Ti2TaVC4 (P2/m)
functional: PBEsol
volume: 10 Å³ per atom

VMoNi10 (P-1)
functional: MS2
density of states within about 0.4 eV of the Fermi level: 1.061 states/eV per atom

Sn2Ge3 (R3m)
functional: r²SCAN
lattice constant a: 4.275 Å
lattice constant c: 52.34 Å
density: 5.475 g/cm³
mean distance to the nearest neighbour: 2.564 Å

lithium azide (LiN3) (C2/m)
functional: SevenNet-l3i5 (machine-learned potential)
volume: 12 Å³ per atom

BeMgGeTe4 (I-4)
functional: HSE06
calculated band gap: 1.3 eV

In4AlPSb4 (R3m)
functional: SevenNet-l3i5 (machine-learned potential)
remark: without LO-TO splitting
top optical phonon: 298 cm⁻¹

NiAlSb (F-43m)
functional: HISS
calculated band gap: 0.0 eV

SnSiO4 (Cmmm), -1.5% (001) biaxial strain
functional: PBEsol on HSE06 bands+SOC
electron mobility at 300 K (mean over directions): 301.7 cm²/(V s)
electron mobility at 300 K (in the strained plane, on average): 271.8 cm²/(V s)
electron mobility at 300 K (normal to the strained plane): 361.4 cm²/(V s)

ZrRhPdPt (Pmmm)
functional: HSE06
calculated band gap: 0.0 eV

TaNbRuCu (P2/m)
functional: r²SCAN
volume: 15 Å³ per atom

kesterite Cu2ZnGeS4 (I-4), -1.5% biaxial strain in the (110) plane
functional: MACE-MPA-0+D3(BJ) (machine-learned potential)
energy relative to the unstrained cell: 3.619 meV/atom
mean in-plane stress, positive in tension: -2.106 GPa

hcp iron, [0001]–[1-100] shear strain: +1.5%
functional: PBEsol
density of states within about 0.2 eV of the Fermi level: 1.181 states/eV per atom
mean Fermi velocity: 3.768 10⁵ m/s
energy relative to the unstrained cell: 1.298 meV/atom
shear stress: 2.828 GPa